Crystal  Symmetry  Case  Theory  Longest distance from Ge to its first shell of neighbours [Å]  Mean transverse strain [%]
GeSi3  Fmm2  [100] axis strained uniaxially by +1%  r²SCAN  2.430  -0.200